Benchmark for SnP (P-3m1)

Lattice constant c: expt.: 6.04 Å (hexagonal) | calculated: rev-vdW-DF2 7.28 Å; GGA-PBE 6.958 Å; GGA-PBEsol 6.775 Å
Lattice constant a: expt.: 4.392 Å (hexagonal) | calculated: GGA-PBE 4.164 Å; rev-vdW-DF2 4.004 Å; GGA-PBEsol 4.1 Å